{"compound": "a free-standing (011) film of 8 cation layers cut from polar orthorhombic (Pca21) HfO2", "system": "polar axis c, with 3 × (O added as a peroxide) on each face per 37 Å² cell", "method": "r²SCAN on r²SCAN+rVV10 geometries", "remark": "not checked against measurements; includes the effect of the field from its faces' net charge; rough, as the bare film leaves this phase", "adsorption energy per O atom as peroxide, relative to the bare film and O2 (negative if favorable) [eV]": 0.778}